Calculated properties

zircon-type hafnium orthosilicate, Fe_Hf center, net charge -2, electron spin 2, approximately tetragonal D_2d symmetry / HSE / combined contribution of all iron atoms to the net spin magnetisation 3.77 electrons / combined contribution of all hafnium atoms to the net spin magnetisation 0.01 electrons / combined contribution of all oxygen atoms to the net spin magnetisation 0.21 electrons / combined contribution of all silicon atoms to the net spin magnetisation 0.01 electrons